Computed values

r²SCAN+rVV10 run on triclinic C11H13NO3S in No. 2 finished: electron density-of-states effective mass = 7.6 m_e, conduction-band effective DOS at 300 K = 5.3e+20 cm⁻³, energy separation between the two lowest conduction bands = 0.18 eV, density of states effective mass of holes = 17 m_e, hole effective density of states (Nv) at 300 K = 1.7e+21 cm⁻³, valence-band separation E_v1 − E_v2 = 0.04 eV
r²SCAN+rVV10 run on triclinic C32H26N2O4 in No. 2 finished: a-axis hole effective mass = 0.99 m_e
r²SCAN+rVV10 run on cubic Cs2KGdI6 in No. 225 finished: Cs 5p PDOS per atom integrated over occupied states = 6.0, centre of gravity of the occupied Cs 5p states with respect to the top of the valence band = -7.62 eV, K 3p PDOS per atom integrated over occupied states = 6.0, centre of gravity of the occupied K 3p states with respect to the top of the valence band = -12.55 eV, Gd 5d PDOS per atom integrated over occupied states = 1.8, Gd 4f PDOS per atom integrated over occupied states = 7.1
r²SCAN+rVV10 run on Sr3Sb4 in Fdd2 finished: ratio of bulk modulus to shear modulus = 1.75, longitudinal sound velocity = 3.42 km s⁻¹, shear wave velocity = 1.95 km s⁻¹, mean acoustic wave velocity = 2.17 km s⁻¹, Debye temperature (Θ_D) = 198 K, minimum phonon thermal conductivity = 0.38 W m-1 K-1
r²SCAN+U run on BiCo3O8 in C2/m finished: electron effective mass = 1.40 m_e
hybrid DFT (HSE06) run on orthorhombic Na2ZnCl4 in No. 62 finished: computed smallest direct band-gap energy E_g,dir = 6.14 eV, computed energy gap including spin-orbit interaction = 6.11 eV
DFT (r2SCAN) run on V2SnC in R-3m finished: real relative permittivity (n² − k²) at 633 nm = 0.73, Im(ε) at 633 nm = 18
r²SCAN+rVV10 run on Ni2SbTe2 in P63/mmc finished: interband part of Im ε(ω) at a photon energy of 3 eV = 12, interband part of Im ε(ω) at a photon energy of 5 eV = 8.9
r²SCAN+U run on triclinic Tl2CuNp3O12 in No. 2 finished: atomic volume = 18 Å³ per atom
hybrid DFT (HSE06) run on tetragonal AgRuO4 in No. 82 finished: largest unsigned sphere-projected magnetic moment among ruthenium sites = 0.38 μ_B
r²SCAN+U run on Sr2CoO4 in I4/mmm finished: ΔH_f = -2.3 eV atom⁻¹
DFT (r2SCAN) run on orthorhombic Na2BaOS in No. 63 finished: ΔH_f = -1.8 eV atom⁻¹
DFT (r2SCAN) run on orthorhombic Y2AuGe3 in No. 69 finished: real relative permittivity (n² − k²) at 633 nm = 2.0, Im(ε) at 633 nm = 25
DFT (r2SCAN) run on tetragonal MnGa2 in No. 123 finished: small-sphere absorption in water over the 400–700 nm range = 9.8 μm²/μm³, small-sphere absorption in water over the 700–1350 nm range = 8.8 μm²/μm³
DFT (r2SCAN) run on monoclinic Fe5Ni7 in No. 12 finished: density of states at the Fermi level = 0.64 per eV per atom
r²SCAN shifted to the HSE06 gap with spin–orbit coupling run on α-Bi2B8O15 finished: refractive index in the long-wavelength limit = 1.73, ε_∞ = 2.99, refractive index n (λ = 589 nm) = 1.76, optical birefringence (λ → ∞) = 0.084, optical birefringence at 589 nm = 0.091, reciprocal dispersive power = 38
DFT (r2SCAN) run on monoclinic VPdAu2 in No. 11 finished: atomic volume = 16 Å³ per atom
DFT (r2SCAN) run on orthorhombic BaMg4Cu in No. 51 finished: interband part of Im ε(ω) at a photon energy of 3 eV = 6.1, interband part of Im ε(ω) at a photon energy of 5 eV = 1.8
DFT (r2SCAN) run on rhombohedral CaMg2Au2Ga2 in No. 166 finished: EFG V_zz (Ca) = -0.05 ×10²¹ V/m², (V_xx − V_yy)/V_zz at the Ca site = 0.00, modulus of the calcium nuclear quadrupole coupling e²Qq/h = 0.047 MHz, max. NQR freq. (Ca) = 0.010 MHz, EFG V_zz (Mg) = 0.09 ×10²¹ V/m², (V_xx − V_yy)/V_zz at the Mg site = 0.00
DFT (r2SCAN) run on tetragonal ZrTiIn2 in No. 123 finished: ρλ along the worst axis = 20.7 ×10⁻¹⁶ Ω m²
DFT (r2SCAN) run on Ti4PN3 in P63/mmc finished: small-sphere absorption in water over the 400–700 nm range = 25 μm²/μm³, small-sphere absorption in water over the 700–1350 nm range = 3.2 μm²/μm³
DFT (r2SCAN) run on Sc2PdAgGa4 in Amm2 finished: atomic volume = 17 Å³ per atom
DFT (r2SCAN) run on tetragonal MnCo2PtN in No. 123 finished: N 2p PDOS per atom integrated over occupied states = 4.4, mean energy of the filled nitrogen 2p states measured from the Fermi level = -6.43 eV
hybrid DFT (HSE06) run on tetragonal CaMgSi2P4 in No. 82 finished: computed band gap = 1.9 eV